Calculated properties

1. low-density non-crystalline InGaZnO4 (mass density 5.53 g/cm³), O atom (bonded to 1 In, 1 Ga and 2 Zn at 1.85 to 2.28 Å), melt-quench model no. 1, without defects: r²SCAN with semicore states (remark: such values missed their lab check; a learned potential made the glass) oxygen-17 quadrupolar coupling C_Q 2.95 MHz
2. monoclinic HfO2 [P2_1/c], complex formed by interstitial N and interstitial H, charge +2, C1 symmetry, local vibrational mode: the highest of 4, mainly a stretch of N-H: HSE06 at r²SCAN's lattice (remark: the structure may be metastable in r2SCAN) ω_harm 3317 1/cm
3. InP, Bi dopant on a P site: DD-RSH-CAM (remark: spin-orbit coupling matters here, and is left out) (0/+1) CTL above the VBM 0.17 eV, donor ionization energy (0/+1) 1.28 eV
4. indium gallium oxide (amorphous, 1 In per 1 Ga), O atom (bonded to 1 In and 2 Ga; 3.87 Å from the defect) at an O vacancy holding one H (charge +1; as H on metal; the missing O was bonded to 1 In and 2 Ga; nearest metals Ga at 1.8 Å, Ga at 2.2 Å, In at 2.5 Å, Ga at 2.8 Å and In at 3.6 Å): HSE06 on r²SCAN geometries (remark: such values missed their lab check; a learned potential made the glass) oxygen-17 quadrupolar coupling C_Q 4.34 MHz
5. gas-phase electron-impact dissociative ionization RuS + e⁻ → S⁺ + Ru + 2e⁻: PBE0-D3(BJ)//ωB97X-D3(BJ) (remark: not checked against measurements; an atom's spin-orbit lowering may be too small) thermochemical onset at 0 K 14.41 eV
6. formation of MoCl4 and CO2 from MoOCl4 and CO by gas-phase O-atom transfer: PBE0-D3(BJ)//ωB97X-D3(BJ) (remark: the same calculation in ωB97M-V missed its lab check on activation energies; a far lower saddle may exist) activation enthalpy at 298 K relative to the separated reactants on the triplet surface 204.9 kJ/mol
7. amorphous SiO2 with 4.1 OH/nm², reaction O-H* + RuO4 → O-RuO3(OH)* at a full inhibitor layer of (dimethylamino)trimethylsilane (bound by SiMe3(NMe2) + H* → SiC3H9* + C2H7N; 2.8 per nm²), less one molecule per cell,, 1.45 nm² slab cell, gas phase at 10 Pa: transition-state theory on HSE06-D3(BJ)//r²SCAN+rVV10 (remark: not checked against measurements; its electronic state is in doubt; one patch of a glass that a learned potential made; the product can fall back, so it assumes a further step that takes 1 s; the slab has a lower form; with estimated vibrations) common logarithm of the net per-site reaction rate in s⁻¹ at 150 °C, competition from other reactions ignored -22.2, common logarithm of the net per-site reaction rate in s⁻¹ at 250 °C, competition from other reactions ignored -20.3, common logarithm of the net per-site reaction rate in s⁻¹ at 350 °C, competition from other reactions ignored -19.0
8. free pair of neutral technetium and iodine atoms, most stable electronic state found, E = 0 for the dissociated atoms: scalar-relativistic ωB97M-V (remark: not checked against measurements) two-body interaction energy at 2.4 Å separation -2.671 eV